DFT results

wolframite indium orthoniobate | r²SCAN | calculated direct gap Eg,dir: 3.885 eV
CuGaSn₃O₈ [Cm, No. 8], neutral Sn vacancy (V_Sn) (site 1 of 2), vs. pure elements, 26 atoms/cell | GGA-PBEsol (remark: doubtful: a reported test of magnetic order or of stability may not show what is said of it) | defect formation energy: 5.36 eV
TmHg [Pm3̄m, No. 221], (110) surface plane, slab thickness = 7.8 Å | GGA-PBEsol | electronic density of states near the Fermi level (within about 0.2 eV): 4.803 states/eV per atom | electron spin polarization in an energy window around EF: -85.39 % | highest spin magnetic moment among all atomic sites: 1.268 μB
Mo₃Al₂C [P4₁32, No. 213] | LDA | electronic density of states near the Fermi level (within about 0.4 eV): 0.680 states/eV per atom
Mg₅Zn [R32, No. 155], Al at the Zn position (Al_Zn), 1 of 8 replaced | PET-OMAD-S (machine-learned potential) | substitution energy E_sub: 0.12 eV
indium gallium zinc oxide (InGaZnO₄) [R3m, No. 160], Be at the In position (Be_In), 1 of 4 replaced | GGA-PBEsol (remark: doubtful) | net spin magnetisation per cell: 0.756 μB | highest spin magnetic moment among all atomic sites: 0.119 μB
ScZrNi₄Al₂ [P6̄m2, No. 187], Ga at the Al position (Ga_Al), 25% Ga doping | LDA | electronic density of states near the Fermi level (within about 0.4 eV): 0.647 states/eV per atom
TiAu₄ [I4/m, No. 87] | SevenNet-l3i5 (machine-learned potential) | mean atomic volume: 17.5 Å^3/atom